copper dialuminide (space group I4/mcm, no. 140), Cl-O complex (off-center substitutional Cl at the Al site, interstitial O), θ-phase supercell with 96 lattice sites / DFT-r2SCAN / distance between the chlorine and oxygen atoms in the most energetically favorable arrangement found 2.93 Å